According to rev-vdW-DF2//r2SCAN+rVV10, the reaction O(g) → O(surface) on O adsorbed on clean Rh(111), coverage 12.1 nm⁻² (A = 0.75 nm² per surface cell) (remark: r2SCAN+rVV10 missed its lab check; a rebuilt layer, which a real surface needn't reach; r2SCAN+rVV10's magnetism here may be an artefact) has a mean energy change of the reaction on going from zero to this coverage of -4.72 eV.
According to RPBE//r2SCAN+rVV10, the reaction HCl(g) → HCl(surface, split or whole) on OH-terminated a-HfO2 (6.7 OH/nm² before exposure) after taking up 6.7 HCl/nm² (A = 1.20 nm² per surface cell) (remark: not checked against measurements; a rebuilt layer, which a real surface needn't reach; one patch of a glass that a learned potential made) has a mean energy change of the reaction on going from zero to this coverage of -0.43 eV and an incremental reaction energy, averaged from 5.0 per nm² up to this coverage of -0.19 eV.
According to RPBE//r2SCAN+rVV10, the reaction NH3(g) → N(surface) + 3/2 H2(g) on N adsorbed on clean Mo(211), coverage 8.3 nm⁻² (A = 0.97 nm² per surface cell) (remark: r2SCAN+rVV10 missed its lab check; a rebuilt layer, which a real surface needn't reach; r2SCAN+rVV10's magnetism here may be an artefact) has a mean energy change of the reaction on going from zero to this coverage of -0.35 eV.
According to HSE06//r2SCAN+rVV10, the reaction O(surface) + H2S(g) → S(surface) + H2O(g) on S-substituted amorphous Al2O3 (9.9 O/nm² replaced, initially bare surface) (A = 1.11 nm² per surface cell) (remark: not checked against measurements; a rebuilt layer, which a real surface needn't reach; one patch of a glass that a learned potential made; the slab may be too thin) has a mean energy change of the reaction on going from zero to this coverage of 0.65 eV and an incremental reaction energy, averaged from 7.2 per nm² up to this coverage of 0.85 eV.
At the HSE06//r2SCAN+rVV10 level, the reaction O(g) → O(surface) on O/H-Ge(110) (one H atop every surface Ge, 0.7 O per nm²) (A = 1.36 nm² per surface cell) (remark: r2SCAN+rVV10 missed its lab check on metals) shows a mean energy change of the reaction on going from zero to this coverage of -5.17 eV.
At the RPBE//r2SCAN+rVV10 level, the reaction Br(g) → Br(surface) on Br-covered CoSi2(111), Si-Co-Si trilayer terminated (8.2 Br per nm², starting from the bare surface) (A = 1.10 nm² per surface cell) (remark: not checked against measurements) shows a mean energy change of the reaction on going from zero to this coverage of -2.32 eV.
According to r2SCAN+rVV10, the reaction O(surface) + 1/2 S2(g) → S(surface) + 1/2 O2(g) on initially bare α-MoO3(010), after replacing 5.4 O per nm² by S (A = 1.29 nm² per surface cell) (remark: not checked against measurements; the slab may be too thin) has a mean energy change of the reaction on going from zero to this coverage of 1.54 eV.
At the RPBE//r2SCAN+rVV10 level, the reaction N(g) → N(surface) on N adsorbed on clean Nb(110), coverage 3.3 nm⁻² (A = 0.92 nm² per surface cell) (remark: r2SCAN+rVV10 missed its lab check) shows a mean energy change of the reaction on going from zero to this coverage of -7.30 eV.
At the r2SCAN+rVV10 level, the reaction HF(g) → F(surface) + 1/2 H2(g) on F adsorbed on clean Au(100), coverage 5.9 nm⁻² (A = 1.34 nm² per surface cell) (remark: this method missed its lab check) shows a mean energy change of the reaction on going from zero to this coverage of 0.69 eV.
According to r2SCAN+rVV10, the reaction N(surface) + 3/2 Br2(g) → 3 Br(surface) + 1/2 N2(g) on rearranged form of bare β-Si3N4(0001), after replacing 4.0 N per nm² by 3 Br each (1.50 nm² cell) (remark: not checked against measurements; a rebuilt layer, which a real surface needn't reach; its edge-sharing tetrahedra may be unusually reactive) has a mean energy change of the reaction on going from zero to this coverage of -3.81 eV.
At the RPBE//r2SCAN+rVV10 level, the reaction H(surface) + HI(g) → I(surface) + H2(g) on 4H-SiC(0001)–H (one H per topmost Si) after I substitution at 9.2 sites per nm² (A = 0.98 nm² per surface cell) (remark: r2SCAN+rVV10 missed its lab check on metals; a rebuilt layer, which a real surface needn't reach; on the hexagonally stacked one of this polytype's two terraces) shows a mean energy change of the reaction on going from zero to this coverage of 0.52 eV and an incremental reaction energy, averaged from 6.1 per nm² up to this coverage of 1.39 eV.
At the r2SCAN+rVV10 level, the reaction O(surface) + F2(g) → 2 F(surface) + 1/2 O2(g) on (0001) surface of α-quartz SiO2 at 9.7 F nm⁻², after substitution of 2.8 O nm⁻² by 2 F apiece (A = 1.44 nm² per surface cell) (remark: not checked against measurements) shows a mean energy change of the reaction on going from zero to this coverage of -3.97 eV.
At the RPBE//r2SCAN+rVV10 level, the reaction HF(g) → HF(surface, split or whole) on GaN(10-10) (one NH2 per top Ga, one H per top N) after HF adsorption of 6.1 nm⁻² (A = 0.99 nm² per surface cell) (remark: not checked against measurements) shows a mean energy change of the reaction on going from zero to this coverage of -0.99 eV and an incremental reaction energy, averaged from 4.1 per nm² up to this coverage of -1.06 eV.
At the HSE06//r2SCAN+rVV10 level, the reaction HCl(g) → HCl(surface, split or whole) on hydroxylated tetragonal SrTiO3(001) (SrO termination, reconstructed) with Sr-Sr bridging OH and lattice OH, after adsorbing 3.3 HCl per nm² (A = 1.21 nm² per surface cell) (remark: not checked against measurements; a rebuilt layer, which a real surface needn't reach) shows a mean energy change of the reaction on going from zero to this coverage of -1.70 eV and an incremental reaction energy, averaged from 1.7 per nm² up to this coverage of -1.55 eV.
According to rev-vdW-DF2//r2SCAN+rVV10, the reaction O(surface) + H2S(g) → S(surface) + H2O(g) on initially bare monoclinic WO3(001), after replacing 5.5 O per nm² by S (1.08 nm² cell) (remark: not checked against measurements) has a mean energy change of the reaction on going from zero to this coverage of 0.24 eV and an incremental reaction energy, averaged from 3.7 per nm² up to this coverage of 0.53 eV.
According to rev-vdW-DF2//r2SCAN+rVV10, the reaction O(surface) + 1/2 S2(g) → S(surface) + 1/2 O2(g) on initially bare rutile SnO2(110), after replacing 7.0 O per nm² by S (A = 1.29 nm² per surface cell) (remark: not checked against measurements; sensitive to the slab's thickness) has a mean energy change of the reaction on going from zero to this coverage of 1.21 eV.